Simulation summary

When Sm2MnN3 [Immm] is calculated with DFT (PBE) (remark: 4f moments left out), the magnetic moment per atom is 0.0 Bohr magnetons per atom.
We ran r2SCAN meta-GGA on BaReO4 [No. 88] and found that its magnetic moment per atom is 0.0 Bohr magnetons per atom.
We ran r2SCAN+D3 on caustic soda [No. 57] and found that its magnetic moment per atom is 0.0 Bohr magnetons per atom.
When TlCuMn3Se4 [No. 67] is calculated with r2SCAN meta-GGA, the magnetic moment per atom is 0.0 Bohr magnetons per atom.
We ran r2SCAN+U+rVV10 on LiVCl3 [No. 194] and found that its magnetic moment per atom is 0.0 Bohr magnetons per atom.
We ran HSE06 hybrid DFT on pyrargyrite (silver orthothioantimonite) [No. 161] and found that its magnetic moment per atom is 0.0 Bohr magnetons per atom.
We ran r2SCAN meta-GGA on Na2NiGe [No. 63] and found that its magnetic moment per atom is 0.0 Bohr magnetons per atom.
We ran r2SCAN meta-GGA on PmAu5Zn [No. 131] (remark: 4f moments left out) and found that its magnetic moment per atom is 0.0 Bohr magnetons per atom.
When BaFe(SO4)2 [No. 148] is calculated with r2SCAN+U (remark: the magnetic order is undecided), the magnetic moment per atom is 0.3 Bohr magnetons per atom.
When MgCN2 [R-3m] is calculated with HSE06 hybrid DFT, the magnetic moment per atom is 0.0 Bohr magnetons per atom.
We ran r2SCAN+rVV10 on CsVMoCl6 [No. 156] and found that its magnetic moment per atom is 0.0 Bohr magnetons per atom.
We ran r2SCAN+rVV10 on V14Se3S25 [P3] (remark: the magnetic order is undecided) and found that its magnetic moment per atom is 0.0 Bohr magnetons per atom.
When LaOsI [No. 164] is calculated with vdW-DF-cx, the magnetic moment per atom is 0.0 Bohr magnetons per atom.
When Rb2AgCrF6 [No. 225] is calculated with r2SCAN+U, the magnetic moment per atom is 0.0 Bohr magnetons per atom.
When μ-Ta7Fe6 is calculated with DFT (PBE), the magnetic moment per atom is 0.0 Bohr magnetons per atom.
When LaRh2Cu2B [Cmm2] is calculated with r2SCAN meta-GGA, the magnetic moment per atom is 0.0 Bohr magnetons per atom.